Calculated properties

- bixbyite In2O3 (Ia-3), Ge-N pair (Ge_In–N_O): PBE0 metastable (3+/2+) CTL above the VBM 1.96 eV, metastable (2+/+) CTL above the VBM 1.98 eV, metastable (+/0) CTL above the VBM 1.95 eV
- HfO2 (Pca2_1), Ta-Y pair (Ta_Hf–Y_Hf): DFT-HSE06 (remark: some electrons of Ta_Hf–Y_Hf(-3) may be the host's own) metastable (2-/3-) CTL above the VBM 5.31 eV, metastable (2-/3-) CTL below the CBM 0.78 eV